Calculations on a surface Zn atom (bonded to 2 O, and to C of the adsorbate; 1.4 Å below the adsorbate-free surface's top heavy atom) beside the adsorbed product of the step AlMe2* → AlMe* + Me* (earlier: AlMe3 monomer dissociates at its bond to Me) on clean amorphous InGaZnO4 (θ = 0.86 nm⁻²) with r2SCAN ΔSCF on r2SCAN+rVV10 geometries (remark: its lab check passed, but had no case like this; one small patch, and a learned potential made the glass; its calibration, in a metal, may not carry over; the product may have lower forms) yield a core-level Zn 2p3/2 binding energy (from the vacuum level of the adsorbate-free surface, calibrated to one measured line) of 1027.49 eV.
Calculations on a surface Zn atom (bonded to 3 O, and to Cl of the adsorbate; 1.4 Å below the adsorbate-free surface's top heavy atom; one of 3 alike) beside reacted BCl3 (split into BCl (on O) and 2 × Cl (on Zn)) on hydroxylated wurtzite ZnO(0001) (5.6 bridging OH/nm²) (θ = 0.92 nm⁻²) with HSE06 ΔSCF on r2SCAN+rVV10 geometries (remark: its lab check passed, but had no case like this; the slab has an unscreened polarization field; the slab's own field lowers the top's lines by roughly 0.2 eV against the substrate's; its calibration, in a metal, may not carry over; other products may be lower) yield a core-level Zn 2p3/2 binding energy (from the vacuum level of the adsorbate-free surface, calibrated to one measured line) of 1024.54 eV.